Calculated properties

Compound & Space group & Case & Functional & Result \\
\hline
Sr3TaN3 & Cmcm & - & HSE06 hybrid DFT & ρ_calc 5.735 g/cm³; mean NN distance 2.238 angstrom; cell length a 9.114 angstrom; cell parameter along the b axis 11.16 angstrom; lattice parameter c 5.532 angstrom; average distance from the Ta site to its 3 nearest neighbors 1.942 angstrom \\
Ga₄SnSb₂Te & Fmm2 & +2.4% (001) biaxial strain, out-of-plane dimension fixed & r2SCAN meta-GGA & total energy per atom referenced to zero strain 10.28 meV atom⁻¹; mean in-plane normal stress in the tension-positive convention 2.272 GPa \\